Compound	Space group	System	Theory	Remark	Result
Rb2KInBr4	P2/m	-	WC	-	volume 37.8 Å³/atom
Pb5 S3 Se2	R-3m	-	BEEF-vdW	doubtful	hole mass (harmonic mean over directions) 0.173 m_e
BS	Fmm2	on the lattice of BSe	r2SCANh	-	calculated smallest direct gap 3.543 eV
Ge1 Mn1 Rh1 Ru1	F-43m	-	PBEsol	-	lowest optical phonon at the zone centre (negative if imaginary) 191.7 cm⁻¹